First-principles data

OH⁻ formation from gaseous RhF2(OH) by electron-induced ion-pair dissociation, leaving RhF2⁺ was studied in B2GP-PLYP-D3(BJ)//ωB97X-D3(BJ) (remark: not checked against measurements), where its thermochemical threshold energy at 0 K equals 11.03 eV.

Within ωB97M-V/SMD//B3LYP-D4 with no outer waters, the aqueous conversion of [Fe(NH3)4(H2O)2]²⁺ (octahedral, quintet) to [Fe(NH3)4(H2O)2]²⁺ (octahedral, singlet) (remark: not checked against measurements; a species may have a lower form) is found to have a standard Gibbs energy change at 25 °C of 68.0 kJ/mol.

Within ωB97M-V without VV10//ωB97X-D3(BJ), gaseous GaF2 (name: gallium difluoride) is found to have a dipole moment of 2.57 D.

Within RPBE on r2SCAN+rVV10 geometries, single Mo atom on freestanding 1H-MoS2 monolayer with two adjacent S column vacancies (four S atoms missing) (remark: the same calculation in r2SCAN+rVV10 missed its lab check; a lower path may be missing) is found to have an energy relative to the free atom (at the transition state for passing through) of -2.24 eV and an energy relative to an adatom on the pristine sheet (at the transition state for passing through) of -1.42 eV.